Computed values

Q: What does r2SCAN meta-GGA give for CrV2CN2 (P3m1)?
A: The bulk modulus is 355 GPa.

Task: estimate the r2SCAN meta-GGA result for monoclinic Sn₂Si (C2/c).
Answer: volume 30.4 Å³/atom

Q: What does r2SCAN meta-GGA give for orthorhombic TaWCo₄B₂ (Amm2)?
A: The density is 12.31 g/cm³, the energy above competing phases is 67 meV/atom, the cohesive energy is 6.20 eV/atom and the states at Fermi level is 0.21 per eV per atom.

Task: estimate the r²SCAN+U result for orthorhombic MnOs₂O₆ (Pbcn).
Answer: energy of formation -1.42 eV/atom